Pt3PdTe8 (R-3m) | rev-vdW-DF2 | enthalpy of formation -0.31 eV per atom
TiNbMoAl2 (P-1), -1% uniaxial strain along [001] | DFT (PBEsol) | V/N 15.8 A^3/atom